With B3LYP-D4/C-PCM with no outer waters, we obtain for Ti(H₃SiO₄)₂(OH)₃(H₂O)⁻ (aq) (octahedral, singlet, ligand bound by 2 O, protonated at O ×6; ligand, in any protonation state: silicate) a shortest Ti–O(ligand) bond length of 1.929 Å, a longest Ti–O_L bond length of 1.988 Å, a minimum Ti–OH bond distance of 1.883 Å, a maximum Ti–OH bond distance of 1.931 Å and a bond length R(Ti–OH₂) of 2.258 Å.